DFT results

Compound, Symmetry, System, Theory, Remark, "Binding energy to the dislocation (positive if they attract, charge -1) [eV]", "Binding energy to the dislocation (positive if they attract, charge 0) [eV]"
hexagonal carborundum (SiC), "P6_3mc, hexagonal", "Fe dopant on the Si sublattice at the C core of the 30° Shockley partial on the basal plane, 4H polytype, Burgers vector 1/3⟨1-100⟩, line along ⟨11-20⟩, glide plane (0001), core structure: glide set, with its core atoms paired along the line, one defect per 12.3 Å of line", HSE06 on r2SCAN geometries, the same calculation in r2SCAN missed its lab check in Si, 0.81, 1.37